When Ag2CdSiS2Se2 (C2) (-1.6% uniaxial strain along [010]) is calculated with HSE, the longest Cd bond length in the first coordination shell is 2.667 angstrom and the average lateral strain is 0.651 %.